| compound | symmetry | case | method | remark | result |
|---|---|---|---|---|---|
| Mo2O3 | R-3c | - | Boltzmann equation in r²SCAN+U | without scattering by spins | r2SCAN+U Boltzmann-transport phonon thermal conductivity anisotropy factor (highest/lowest direction) at room temperature 1.66; smallest principal value of the lattice thermal conductivity tensor at room temperature from the Boltzmann transport equation with r²SCAN+U 23.68 W/(m K); κ_l,avg (300 K, phonon BTE, r2SCAN+U) 28.88 W/(m K) |
| Ba2U2O7 | Imma | - | Boltzmann equation in r²SCAN+U | without scattering by spins | r2SCAN+U Boltzmann-transport phonon thermal conductivity anisotropy factor (highest/lowest direction) at room temperature 1.08; smallest principal value of the lattice thermal conductivity tensor at room temperature from the Boltzmann transport equation with r²SCAN+U 1.58 W/(m K); mean phonon thermal conductivity κ_ph at room temperature calculated using r2SCAN with a Hubbard U correction 1.64 W/(m K) |
| Cr6O11 | P-1 | - | Boltzmann equation in r²SCAN+U | without scattering by electrons or spins | r2SCAN+U Boltzmann-transport phonon thermal conductivity anisotropy factor (highest/lowest direction) at room temperature 1.45; smallest principal value of the lattice thermal conductivity tensor at room temperature from the Boltzmann transport equation with r²SCAN+U 16.81 W/(m K); mean phonon thermal conductivity κ_ph at room temperature calculated using r2SCAN with a Hubbard U correction 20.4 W/(m K) |
| TcMnDy2O6 | P2_1/c | temperature: 300 | Boltzmann equation in r²SCAN+U | - | r2SCAN+U Boltzmann-transport phonon thermal conductivity anisotropy factor (highest/lowest direction) at room temperature 1.11; mode-averaged phonon linewidth normalized by frequency at room temperature in r2SCAN with a Hubbard U correction 3.5 %; off-diagonal share of the phonon thermal conductivity at room temperature (Hubbard-corrected r2SCAN) 16.51 % |